First-principles data

| formula | system | theory | remark | log10 of the surface reaction rate constant relative to the adsorbed state, k in s⁻¹, T = 250 °C |
|---|---|---|---|---|
| amorphous SiO2 with 4.1 OH/nm² | reaction O-[C4H12NSi]* + AlMe3 → O-AlMe2* + [C4H12NSi]Me (AlMe3 = trimethylaluminium) at a full inhibitor layer of bis(dimethylamino)dimethylsilane (bound by SiMe2(NMe2)2 + H* → SiC4H12N* + C2H7N; 2.1 per nm²), 10 Pa gas pressure, 1.45 nm² cell | transition-state theory on rev-vdW-DF2//r²SCAN+rVV10 | not checked against measurements; one patch of a glass that a learned potential made; the slab has a lower form; with estimated vibrations | -5.2 |